Computed values

fluorine-on-oxygen substitutional defect in InGaZnO₄ (amorphous), at an O site originally bonded to Ga at 1.81 Å, Zn at 2.00 Å, In at 2.10 Å by HSE06 (relaxed in HSE06) (remark: a learned potential made the glass; not checked against measurements; one site in one model) -> ΔE for filling V_O with ½F₂ (q = 0 → +1, E_F = E_CBM, negative if favorable) -4.14 eV, ΔE for filling V_O with ½F₂ (q = +2 → +1, E_F = E_CBM, negative if favorable) -4.23 eV